Calculated properties

Task: estimate the HSE result for BaGe2O5 [C2/c].
Answer: mean distance from the Ba site to its 7 nearest neighbours 2.645 Å